r2SCAN gives LaTiNO2 (Pmma) an E_form of -3.02 eV per atom.
r2SCAN gives CrRh4NiZn2 (P4/mmm) an E_form of -0.12 eV per atom.
HSE06 predicts that Na2ZnSiSe4 (I-42m) has an E_form of -0.86 eV per atom.
mBEEF gives Pd2B (I4/mcm) an E_form of -0.12 eV per atom.
SevenNet-0 (machine-learned potential) gives MnFe2Co2 (Fmm2) (remark: doubtful: it relaxed to a cell whose proportions differ from the given one's by over 8%) an E_form of -0.07 eV per atom.
GAM gives HgHF (P4/nmm) an E_form of -0.31 eV per atom.
rMS-RPBEl predicts that LuBiO2 (R-3m) (remark: doubtful: it includes the strain energy of another functional's geometry) has an E_form of -2.22 eV per atom.
PET-MAD-S 1.6 (machine-learned potential) predicts that SrAgAs (I4_1md) has an E_form of -0.86 eV per atom.